Computed values

At the HSEsol level, trigonal S (P3121) shows a computed electronic band gap of 2.70 eV. When S (Fddd) is measured, the band gap is 2.5 eV.
At the PBE+D3(BJ) level, BiSb3SeTe5 (Cm) shows a lattice parameter a of 7.376 angstrom, a b-axis lattice constant of 4.258 angstrom and a lattice constant c of 19.93 angstrom.
At the PBE+D3(BJ) level, Al8Te3Se3S2 (Pm) shows a directionally averaged hole effective mass (harmonic mean) of 0.332 m0.
According to PET-OMAD-S (machine-learned potential), orthorhombic ordered Ga0.6Al0.4As0.2Sb0.8 (Imm2) (remark: without LO-TO splitting) has a maximum zone-center phonon frequency (no LO-TO splitting) of 336 cm^-1.
At the r2SCAN meta-GGA level, the (010) facet of orthorhombic GdScSi2 (Amm2) (8.3-Å-thick slab) shows a total magnetic moment per atom of 2.05 μB/atom.
At the PBE+D4 level, the (001) facet of orthorhombic In2B (Pnnm) (5.7-Å-thick slab) shows a density of states within about 0.2 eV of the Fermi energy of 0.355 states/eV per atom.
At the PET-MAD-S 1.6 (machine-learned potential) level, a two-dimensional (2D) nanosheet of monoclinic ordered TaS0.5Se1.5 (Pm) (1-layer slab) (remark: doubtful: it includes the strain energy of another functional's geometry) shows a heat of formation of -0.98 eV atom⁻¹.
At the DFT (PBEsol) level, the neutral V_Si defect in rhombohedral ZnSiN2 (R-3m) (28-atom simulation cell) shows an average outward displacement of the defect's nearest neighbors of 0.228 angstrom and a largest atomic shift in the host crystal of 0.228 angstrom.
At the PET-OMat-S (machine-learned potential) level, monoclinic Ba3Cd2Sb4 (C2/m) shows a heat of formation of -0.77 eV atom⁻¹.
According to PBE+D3(BJ), the As_Se defect in hexagonal NbMoS2Se2 (P-6m2) (1 out of 8) has a lattice parameter a of 3.252 angstrom, a lattice constant c of 12.45 angstrom, a ⟨d⟩ from the doped site to its 3 NNs of 2.651 angstrom and a relative change in volume per atom of -0.833 %.
At the SevenNet-0 (machine-learned potential) level, the (001) surface of W2MoSi6 (C222) (13.2 Å film) shows a surface formation energy of 1.09 J/m^2.
At the DFT (PBE) level, a (100)-oriented film of AgIn (approximately 12 Å in thickness, {101}-oriented with respect to the parent tetragonal axes) shows a lattice parameter a of 3.658 angstrom, a b-axis lattice constant of 4.913 angstrom, a mean nearest-neighbour (NN) spacing of 2.966 angstrom and a thickness t measured between outermost atomic centres of 10.49 angstrom.